Computed values

Within HSE06@PBE, an isolated sheet of monoclinic Ga1 In1 S1 Se1 (space group Cm) (2-layer-thick film) (remark: doubtful) is found to have an ionisation energy of 6.00 eV.